{"compound": "a-InGaO (In:Ga = 1:5)", "system": "Ga atom (neighbours O at 1.84, 1.86, 1.88 and 1.97 Å; nearest metal Ga at 2.74 Å; 4.12 Å from the defect) at an O vacancy (charge +1; the missing O was bonded to 1 In and 2 Ga; nearest metals Ga at 1.8 Å, In at 2.0 Å, Ga at 2.5 Å, Ga at 3.4 Å and Ga at 3.5 Å)", "method": "HSE06 on r2SCAN geometries", "remark": "a learned potential made the glass", "net s spin on the atom (in its PAW sphere) [electrons]": 0.007, "net p spin on the atom (in its PAW sphere) [electrons]": 0.006, "net d spin on the atom (in its PAW sphere) [electrons]": 0.001}
{"compound": "Si(100)-(2×1), with one H on each dimer atom", "system": "etch step (*Si)2(*SiH)SnF + HF(g) + H2O(g) → (*Si)2SnF2 + *SiH2 + H2O(g) (HF breaking the Sn-Si dimer bond, with H2O as the proton's relay; Sn in place of the reacting Si atom), 1.18 nm² cell", "method": "r2SCAN+rVV10", "lower bound on the transition state's imaginary frequency [cm-1]": 294}
{"compound": "bare monoclinic ZrO2(-111)", "system": "N atom (bonded to 2 C and Hf, and to Zr of the surface; one of 2 alike) of intact adsorbed Hf(NEtMe)4, coverage 0.75 per nm²", "method": "r2SCAN ΔSCF on r2SCAN+rVV10 geometries", "remark": "not checked against measurements", "core-level N 1s binding-energy shift (relative to N bonded to 2 C and Hf in gaseous Hf(NEtMe)4) [eV]": -0.20, "initial-state part of the N 1s shift (relative to N bonded to 2 C and Hf in gaseous Hf(NEtMe)4) [eV]": 0.88, "final-state (screening) part of the N 1s shift (relative to N bonded to 2 C and Hf in gaseous Hf(NEtMe)4) [eV]": -1.08}
{"compound": "gas-phase reaction Ti(OMe)4 → Ti(OMe)3 + OMe", "method": "PBE0-D3(BJ)", "Ti-O distance to the leaving ligand in the reactant [Å]": 1.792, "total Wiberg-Mayer bond order to the leaving ligand": 0.96, "relaxed force constant of the bond that breaks [N/m]": 346, "Bader charge on the leaving ligand in the reactant [e]": -0.58, "electronic dissociation energy to unrelaxed fragments [kJ/mol]": 445}
{"compound": "Ir", "space_group": "Fm-3m", "system": "interstitial H", "method": "PBEsol + defect scattering theory", "remark": "spin-orbit coupling would change it", "residual resistivity in the dilute limit [μΩ cm per at.%]": 0.211}
{"compound": "sapphire (Al2O3)", "system": "substitutional Zn impurity at the Al site (Zn_Al)", "method": "DFT (r2SCAN)", "distance from the Zn atom to its nearest neighbour, O (charge 0) [Å]": 1.91, "displacement of the Zn atom from the lattice site (charge 0) [Å]": 0.04}
{"compound": "ligand redistribution Zn(C2H5)2(g) + Al(CH3)3(g) → Zn(C2H5)(CH3)(g) + Al(C2H5)(CH3)2(g)", "method": "PBE0-D3(BJ)//ωB97X-D3(BJ)", "remark": "not checked against measurements", "reaction enthalpy at 298 K [kJ/mol]": -2.8}
{"compound": "aqueous [HfF3(OH)2(H2O)]⁻", "system": "octahedral, singlet", "method": "B3LYP-D4/C-PCM with no outer waters", "O-H bond length of the most positive H [Å]": 0.971, "zero-point energy [kJ/mol]": 137.5, "coordination number of Hf": 6}
{"compound": "one Br atom on free-standing graphene with a six-atom hole (one ring) whose 6 rim atoms are replaced by O", "method": "HSE06-D3(BJ) on r2SCAN+rVV10 geometries", "remark": "barely checked against measurements", "binding energy (at its deepest site, against the free atom, positive if bound) [eV]": 0.75, "energy relative to ½ Br2 (at its deepest site) [eV]": 0.40}
{"compound": "SiCl2 on the bare (010) surface of orthorhombic NiSi (Pnma, b the shortest lattice parameter)", "system": "coverage 0.89 per nm², intact", "method": "rev-vdW-DF2", "remark": "not checked against measurements; may include a relaxation of the slab itself; the thin slab distorts; the surface is metastable, as it has a lower form; at best metastable, as a reacted form is lower in r2SCAN+rVV10", "adsorption energy (negative if bound) [eV]": -2.71}
{"compound": "the aqueous cleavage of the Si-N bond of Si(NH2)3-NHSiH3 (a cluster model of silicon nitride) by OH⁻ with N(CH3)4⁺", "system": "3 further explicit waters, etchant at 1 mol/L, its parts already together, associative path", "method": "ωB97M-V/C-PCM//B3LYP-D4", "remark": "this method missed its lab check; in ωB97M-V/SMD it lies below a neighboring minimum, so is no barrier from that side", "Gibbs energy of the third transition state relative to the separated reactants (H transfer, 25 °C) [kJ/mol]": 75.4, "Gibbs energy of the fourth transition state relative to the separated reactants (H transfer, 25 °C) [kJ/mol]": 80.2}
{"compound": "diamond (C)", "system": "Al in an interstitial position (Al_i), charge -1, no free-carrier scattering", "method": "r2SCAN + T-matrix and Boltzmann transport", "remark": "this method missed its lab check on dopants that give free carriers; rough, as it's largely extrapolated to long waves", "lattice thermal conductivity at 300 K (1e21 defects/cm³) [W/(m K)]": 182}
{"compound": "Pd2Al3", "space_group": "P-3m1", "system": "jump of one host Al atom into a neighboring Al vacancy, 3.05 Å jump with fractional vector 0.33, 0.67, -0.35, from the 1a Al site to the 2d Al site", "method": "RPBE", "remark": "not checked against measurements", "energy barrier [eV]": 0.61, "energy barrier of the reverse jump [eV]": 0.97}
{"compound": "BeTe", "space_group": "F-43m", "system": "four-layer hexagonal inclusion on (111), both faces together, repeated every 52 Å", "method": "TASK on r2SCAN geometries", "remark": "not checked against measurements; a shift away from the gap comes only from the repetition", "calculated band gap narrowing [eV]": -0.005, "valence band edge relative to the perfect crystal's [eV]": 0.036, "conduction band edge relative to the perfect crystal's [eV]": 0.041}
{"compound": "Li2CdPb", "space_group": "Fm-3m", "system": "r2SCAN structure", "method": "hybrid DFT (HSE06)", "ballistic conductance per area (across the (001) plane) [×10¹⁵ S/m²]": 0.589, "ballistic conductance per area (across the (110) plane) [×10¹⁵ S/m²]": 0.645, "ballistic conductance per area (across the (111) plane) [×10¹⁵ S/m²]": 0.654}
{"compound": "gaseous AgF2⁺", "system": "triplet, cation of: silver difluoride", "method": "r2SCAN-D4//ωB97X-D3(BJ)", "remark": "the singlet is spin-contaminated, so the true gap is probably about twice this; a ground state's spin is unsure", "electronic energy of the singlet relative to the triplet [eV]": 0.05}
{"compound": "amorphous In-Zn oxide (In:Zn = 1:3)", "system": "In atom (bonded to 4 O; to 5 O without the defect; 2.45 Å from the defect) at an O vacancy holding one H (charge +1; as H on metal; the missing O was bonded to 2 In and 2 Zn; nearest metals Zn at 1.8 Å, Zn at 2.3 Å, In at 2.5 Å, In at 2.6 Å and Zn at 2.8 Å)", "method": "DFT (r2SCAN)", "remark": "not checked against measurements; a learned potential made the glass; without the cell's charged background, about 0.2 eV higher per unit of positive charge; with the core hole its sign may differ", "initial-state In 1s binding-energy shift (relative to its element's mean in the defect-free film) [eV]": 0.12, "initial-state In 1s binding-energy shift (relative to the same atom without the defect) [eV]": 0.24}
{"compound": "gaseous As(NH2)2", "system": "name: diamidoarsenic", "method": "ωB97X-D3(BJ)", "As-N distance (center to ligand) [Å]": 1.841, "N-As-N angle [degrees]": 92}
{"compound": "aqueous-phase [Fe(C2H3O2)(H2O)5]+", "system": "octahedral, quintet, ligand bound by 1 carboxyl O; ligand, in any protonation state: acetate", "method": "B3LYP-D4/C-PCM with no outer waters", "highest harmonic wavenumber [cm-1]": 3834}
{"compound": "amorphous WO3 surface bearing 4.1 OH groups per square nanometer, a model of the native oxide on W metal", "system": "reaction O-H* + Ru(EtCp)2 → O-Ru(EtCp)* + EtCpH (Ru(EtCp)2 = bis(ethylcyclopentadienyl)ruthenium) at a full inhibitor layer of butylphosphonic acid (bound by BuPO3H2 + OH* → PC4H10O3* + H2O; 1.4 per nm²), 1.46 nm² cell, gas at 10 Pa", "method": "transition-state theory on optB88-vdW//r2SCAN+rVV10", "remark": "not checked against measurements; an upper limit; assumes that the by-product leaves freely; from a constrained structure, not a true saddle; its electronic state is in doubt; one patch of a glass that a learned potential made; the final products' energy is unknown; with estimated vibrations", "log10 of the net rate per site in s⁻¹, ignoring competing reactions (150 °C)": -2.0, "log10 of the net rate per site in s⁻¹, ignoring competing reactions (250 °C)": -1.4, "log10 of the net rate per site in s⁻¹, ignoring competing reactions (350 °C)": -1.4}
{"compound": "gas-phase reaction Al(acac)3 + HF → AlF(acac)2 + Hacac", "system": "acac: acetylacetonato", "method": "ωB97M(2)//PBE0-D3(BJ)", "remark": "not checked against measurements; the barrier from the reactants' complex may be much higher", "activation enthalpy at 298 K (one step, from separated reactants) [kJ/mol]": 113.0}
{"compound": "tetragonal (P42/nmc) Hf0.5Zr0.5O2 with Ce on 6.25% of the cation sites", "system": "clamped to the polar phase's (001) plane at -1% biaxial strain, in its own lowest orientation, one quasi-random Hf15Zr15Ce2O64 cell", "method": "r2SCAN+rVV10", "effective coordination number of Ce": 7.6, "mean bond length of Ce [Å]": 2.286, "effective coordination number of Hf": 6.6, "mean bond length of Hf [Å]": 2.135, "effective coordination number of Zr": 6.7, "mean bond length of Zr [Å]": 2.153}
{"compound": "methylated amorphous SiO2 (a model of SiOCH), with 2.8 Si-CH3 and 1.4 OH per nm²", "system": "reaction O-[C3H9Si]* + Ta(NMe2)5 → O-Ta(NMe2)4* + [C3H9Si]NMe2 (Ta(NMe2)5 = pentakis(dimethylamido)tantalum) at a full inhibitor layer of (dimethylamino)trimethylsilane (bound by SiMe3(NMe2) + H* → SiC3H9* + C2H7N; 0.7 per nm²), 1.45 nm² cell", "method": "ωB97M-V//r2SCAN+rVV10", "remark": "not checked against measurements; a higher saddle may lie on the way; from a constrained structure, not a true saddle; one patch of a glass that a learned potential made; the slab may have a lower form", "transition-state energy (relative to the separated reactants) [eV]": 1.61, "activation barrier (from the adsorbed state) [eV]": 2.54}
{"compound": "unsaturated bond on a Si atom bonded to three N atoms, close to the interface of Si3N4 on the polar faces of GaN", "system": "5.1 Å into the amorphous Si3N4 from interface 2, the N face, (000-1), of GaN against Si3N4, total charge 0, reaction: among the atoms of Si-H + NH3, a step that breaks Si-H, Si-H and N-H and forms Si-H, Si-H and H-N", "method": "RPBE", "remark": "one path at one site in one model; a more direct path may be much lower; not checked against measurements", "forward barrier [eV]": 1.96, "reverse barrier [eV]": 1.96}
{"compound": "reaction Ti(CH3)* → Ti* + CH3* on Si-terminated C49-TiSi2(021) (axes a < c < b)", "method": "r2SCAN+rVV10//rev-vdW-DF2", "remark": "the same calculation in rev-vdW-DF2 missed its lab check", "activation barrier from the adsorbed reactant [eV]": 1.23}
{"compound": "oxygen interstitial defect in amorphous In-Ga-Zn oxide of metal composition In:Ga:Zn = 3:1:1", "system": "at a site where it rests at charge 0 as a peroxide ion, with O bonded to Ga at 1.89 Å, In at 2.23 Å, and O bonded to Zn at 2.03 Å, In at 2.24 Å, Fermi level at the conduction band minimum, against ½O2", "method": "HSE06 (relaxed in HSE06)", "remark": "a learned potential made the glass; not checked against measurements, and a related check on crystals missed; one site in one model", "formation energy (charge 0) [eV]": 0.55, "formation energy (charge -1) [eV]": 0.68, "formation energy (charge -2) [eV]": -0.46}
{"compound": "gas-phase reaction Si(CH3)3(N(CH3)2) → Si(CH2)(CH3)(N(CH3)2) + CH4", "method": "r2SCAN-D4//PBE0-D3(BJ)", "remark": "not checked against measurements", "reaction enthalpy at 298 K [kJ/mol]": 196.7}
{"compound": "W(CO)6 on bare C-type (bixbyite) In2O3(111)", "system": "coverage 0.56 per nm², intact", "method": "r2SCAN+rVV10", "remark": "the gap nearly closes, so it's sensitive to the cell and method; a bond of the surface opens", "deformation energy of the surface [eV]": 1.66, "deformation energy of the adsorbate [eV]": 2.23, "interaction energy of the deformed adsorbate and surface [eV]": -5.03, "nonlocal dispersion term of the adsorption energy [eV]": -0.56}
{"compound": "non-crystalline InGaZnO4 carrying 6.9 OH per nm² of surface", "system": "I atom (bonded to In of the surface; accepting 2 H bonds from O) of reacted SiH2I2 (split into SiH2 (on O), I (on Zn) and I (on In)), coverage 0.86 per nm²", "method": "r2SCAN ΔSCF on r2SCAN+rVV10 geometries", "remark": "its lab check passed, but had no case like this; one small patch, and a learned potential made the glass; the surface is metastable, as it has a lower form; other products may be lower", "core-level I 3d5/2 binding energy (from the vacuum level of the adsorbate-free surface, calibrated to one measured line) [eV]": 624.48}
{"compound": "bare TiN(100)", "system": "(benzene)(1,3-cyclohexadiene)ruthenium adsorbed on a full inhibitor layer of acetylacetone (enol) (bound by Hacac → C5H7O2* + ½ H2; 3.4 per nm²), 1.78 nm² cell, gas at 10 Pa", "method": "transition-state theory on r2SCAN+rVV10", "remark": "not checked against measurements; its electronic state is in doubt; with estimated vibrations", "log10 of the equilibrium fractional coverage by the intact molecule, ignoring reactions (250 °C)": -8.9}
{"compound": "Cu(111) (clean surface)", "system": "tetrakis(ethylmethylamido)hafnium adsorbed on a full inhibitor layer of pyridine (bound by pyridine → C5H4N* + ½ H2; 4.7 per nm²), 1.48 nm² cell", "method": "optB88-vdW//r2SCAN+rVV10", "remark": "not checked against measurements", "molecular adsorption energy (negative if bound) [eV]": -0.95}
{"compound": "Tm-doped monoclinic ZrO2 (P21/c) with Tm on 12.5% of cation sites and charge-compensating vacancies on 3.12% of O sites", "system": "stress-free, one quasi-random Zr28Tm4O62 cell", "method": "DFT (LDA)", "remark": "not checked against measurements", "mean optical permittivity": 5.07}